TiNbP2 (space group P-3m1) by r2SCAN -> absorptive part of the interband relative permittivity at 3 eV 16, absorptive part of the interband relative permittivity at 5 eV 9.4
K2LiTiBr6 (space group P21/c) by r²SCAN+U+rVV10 -> depth of the opposite-spin VBM below the overall VBM 1.03 eV, spin splitting between the conduction band edges 0.69 eV
Li3Y2PaS6 (space group C2/m) by r2SCAN -> calculated band gap with SOC 0.00 eV
Zr4AgSi4 (space group C2/m) by r2SCAN -> atomic volume 17.6 Å³/atom
La4Ag2AuGa (space group R-3m) by r2SCAN -> K0 60 GPa
Nb2Ni3Se8 (space group Pbam) by r²SCAN shifted to the HSE06 gap -> refractive index extrapolated to infinite wavelength 3.93, high-frequency dielectric constant ε∞ 15.5, refractive index n (λ = 589 nm) 3.71, long-wavelength birefringence 0.157, birefringence at 589 nm 0.732, direct optical absorption onset E_onset at 1 μm⁻¹ 0.98 eV
ZnFe2O4 (space group P3m1) by r²SCAN+U -> electron band mass 3.00 m_e
Sr2TaN3 (space group Cmcm) by r2SCAN -> magnitude of e²qQ/h at the Ta site 1336 MHz, Ta NQR frequency ν_NQR (highest line) 283 MHz
RbKMnS3 (space group P-1) by r²SCAN+rVV10 -> closest Mn–S contact distance 2.12 Å, closest K–S contact distance 3.13 Å, closest Rb–S contact distance 3.37 Å
EuGeSbO6 (space group P312), Eu-151 Moessbauer spectrometry by r2SCAN -> Eu isomer shift relative to EuF3 1.4 mm/s
SrYAuTeSe2 (space group Cmcm) by r²SCAN+rVV10 -> electron effective mass along the a axis 0.40 m_e, electron effective mass along the c axis 1.5 m_e, conduction-band effective mass along b 1.9 m_e
RuPt2Al3 (space group P4/mmm) by r2SCAN -> lightness (L*) 80, CIELAB a* -4, CIE b* 13, C*ab 13
Li4Dy3HoTe8 (space group R-3m) by r²SCAN+rVV10 shifted to the HSE06 gap (remark: 4f levels left out) -> calculated E_onset − Eg 1.26 eV, direct optical absorption onset E_onset at 10 μm⁻¹ 2.87 eV, coefficient of direct absorption for 589 nm light 0.00 per μm, η_max of an ideal 0.5 μm thick solar cell (direct transitions only) 3.6 %
Ni5AlP2 (space group Immm) by r2SCAN -> atomic volume 11.7 Å³/atom
RbKCoBr4 (space group P21/m) by r²SCAN+U+rVV10 -> n(Rb 4p) per atom summed over filled states 6.0, normalized first moment of the occupied Rb 4p projected density of states about the VBM -9.31 eV, n(K 3p) per atom summed over filled states 6.0, normalized first moment of the occupied K 3p projected density of states about the VBM -12.03 eV, n(Co 3d) per atom summed over filled states 7.3, normalized first moment of the occupied Co 3d projected density of states about the VBM -2.98 eV
Ca3ScPt4 (space group P4/mmm) by r2SCAN -> atomic volume 20.0 Å³/atom